First-principles data

Within a collision-limit estimate on ωB97M(2)//PBE0-D3(BJ), the gas-phase reaction [InCl2(OMe)]2 → 2 InCl2(OMe) (remark: not checked against measurements) is found to have a log10 of an upper bound on the high-pressure rate constant in s⁻¹ (200 °C) of -6.4, a log10 of an upper bound on the high-pressure rate constant in s⁻¹ (300 °C) of -1.7 and a log10 of an upper bound on the high-pressure rate constant in s⁻¹ (400 °C) of 1.6.
the gas-phase reaction TaF4(OtBu) → TaF4 + OtBu was studied in a collision-limit estimate on CCSD(T)//PBE0-D3(BJ) (remark: not checked against measurements), where its log10 of an upper bound on the high-pressure rate constant in s⁻¹ (200 °C) equals -32.8, its log10 of an upper bound on the high-pressure rate constant in s⁻¹ (300 °C) equals -23.6 and its log10 of an upper bound on the high-pressure rate constant in s⁻¹ (400 °C) equals -17.2.
the gas-phase reaction AlCl2(OEt) → AlCl(OEt) + Cl was studied in a collision-limit estimate on r2SCAN-D4//PBE0-D3(BJ) (remark: not checked against measurements), where its log10 of an upper bound on the high-pressure rate constant in s⁻¹ (200 °C) equals -36.1, its log10 of an upper bound on the high-pressure rate constant in s⁻¹ (300 °C) equals -26.8 and its log10 of an upper bound on the high-pressure rate constant in s⁻¹ (400 °C) equals -20.3.
Within a collision-limit estimate on r2SCAN-D4//PBE0-D3(BJ), the gas-phase reaction [Zn(SH)2]2 → 2 Zn(SH)2 (remark: not checked against measurements) is found to have a log10 of an upper bound on the high-pressure rate constant in s⁻¹ (200 °C) of 7.1, a log10 of an upper bound on the high-pressure rate constant in s⁻¹ (300 °C) of 9.1 and a log10 of an upper bound on the high-pressure rate constant in s⁻¹ (400 °C) of 10.5.
Within a collision-limit estimate on r2SCAN-D4//PBE0-D3(BJ), the gas-phase reaction Fe(C6H6)(dmbd) → Fe(dmbd) + C6H6 (dmbd: 2,3-dimethylbutadiene) (remark: not checked against measurements) is found to have a log10 of an upper bound on the high-pressure rate constant in s⁻¹ (200 °C) of -5.8, a log10 of an upper bound on the high-pressure rate constant in s⁻¹ (300 °C) of -1.2 and a log10 of an upper bound on the high-pressure rate constant in s⁻¹ (400 °C) of 2.0.
the gas-phase reaction Co(CO)2(NO)(PMe3) → Co(CO)(NO)(PMe3) + CO was studied in a collision-limit estimate on ωB97M(2)//PBE0-D3(BJ) (remark: not checked against measurements; the functionals disagree widely; far from the other functionals), where its log10 of an upper bound on the high-pressure rate constant in s⁻¹ (200 °C) equals -13.7, its log10 of an upper bound on the high-pressure rate constant in s⁻¹ (300 °C) equals -8.0 and its log10 of an upper bound on the high-pressure rate constant in s⁻¹ (400 °C) equals -4.1.
the gas-phase reaction ZnH(NEt2) → ZnH + NEt2 was studied in a collision-limit estimate on PBE0-D3(BJ) (remark: not checked against measurements), where its log10 of an upper bound on the high-pressure rate constant in s⁻¹ (200 °C) equals -12.9, its log10 of an upper bound on the high-pressure rate constant in s⁻¹ (300 °C) equals -7.5 and its log10 of an upper bound on the high-pressure rate constant in s⁻¹ (400 °C) equals -3.7.
the gas-phase reaction W(CO)5(CNMe) → W(CO)5 + CNMe (CNMe: methyl isocyanide) was studied in a collision-limit estimate on CCSD(T)//PBE0-D3(BJ) (remark: not checked against measurements), where its log10 of an upper bound on the high-pressure rate constant in s⁻¹ (200 °C) equals -4.5, its log10 of an upper bound on the high-pressure rate constant in s⁻¹ (300 °C) equals -0.5 and its log10 of an upper bound on the high-pressure rate constant in s⁻¹ (400 °C) equals 2.3.
Within a collision-limit estimate on r2SCAN-D4//PBE0-D3(BJ), the gas-phase reaction MoCl5(OH) → MoCl5 + OH (remark: not checked against measurements) is found to have a log10 of an upper bound on the high-pressure rate constant in s⁻¹ (200 °C) of -6.5, a log10 of an upper bound on the high-pressure rate constant in s⁻¹ (300 °C) of -2.3 and a log10 of an upper bound on the high-pressure rate constant in s⁻¹ (400 °C) of 0.6.
the gas-phase reaction ZrCp2F2 → ZrCp2F + F was studied in a collision-limit estimate on CCSD(T)//PBE0-D3(BJ) (remark: not checked against measurements), where its log10 of an upper bound on the high-pressure rate constant in s⁻¹ (200 °C) equals -45.4, its log10 of an upper bound on the high-pressure rate constant in s⁻¹ (300 °C) equals -34.4 and its log10 of an upper bound on the high-pressure rate constant in s⁻¹ (400 °C) equals -26.7.
Within a collision-limit estimate on PBE0-D3(BJ), the gas-phase reaction SiH3(NEtMe) → SiH2(NEtMe) + H (remark: not checked against measurements) is found to have a log10 of an upper bound on the high-pressure rate constant in s⁻¹ (200 °C) of -22.0, a log10 of an upper bound on the high-pressure rate constant in s⁻¹ (300 °C) of -15.2 and a log10 of an upper bound on the high-pressure rate constant in s⁻¹ (400 °C) of -10.5.
the gas-phase reaction AlH3(NHMe2) → AlH3 + HNMe2 was studied in a collision-limit estimate on r2SCAN-D4//PBE0-D3(BJ) (remark: not checked against measurements), where its log10 of an upper bound on the high-pressure rate constant in s⁻¹ (200 °C) equals 2.2, its log10 of an upper bound on the high-pressure rate constant in s⁻¹ (300 °C) equals 4.8 and its log10 of an upper bound on the high-pressure rate constant in s⁻¹ (400 °C) equals 6.6.